Computed values

## CdZn3Se2Te2(11-20) (P3m1), slab thickness = 6.3 Å
LDA results
E_vac − E_CBM: 3.87 eV